Calculations on a single tungsten adatom at an A-type step, with its square microfacet, on Ir(111) with r2SCAN+rVV10 (remark: this method missed its lab check on barriers) yield an upper-terrace diffusion barrier (hopping) of 0.654 eV, an E_a for hopping along the step foot of 1.329 eV, an interlayer hopping barrier E_a, upper step edge → lower terrace of 1.135 eV, an E_ES (hopping), descent saddle relative to terrace saddle of 0.356 eV, an E_ex for descent of the step (from the upper edge) of 0.572 eV and a saddle-point energy for step descent by exchange relative to the terrace-diffusion saddle point of -0.207 eV.

With ωB97M-V//ωB97X-D3(BJ), we obtain for gaseous GaMe3(thf) (name: trimethyl(tetrahydrofuran)gallium) an energy of the relaxed cation relative to the cation at the neutral geometry of -1.13 eV.